Simulation summary

crystal, case, method, remark, N↑ − N↓ in the atom's Voronoi cell [electrons]
ferroelectric orthorhombic hafnium(IV) oxide, "substitutional strontium on the hafnium site paired with substitutional yttrium on the hafnium site, charge 0, spin 1/2, about C1 symmetry, nucleus: Y with 8 O at 2.10 to 2.53 Å, part of the defect, 4.34 Å from the atom with the most spin", r²SCAN on HSE06 geometries, "a lower, rearranged state exists; the electron may be partly the host's own", 0.001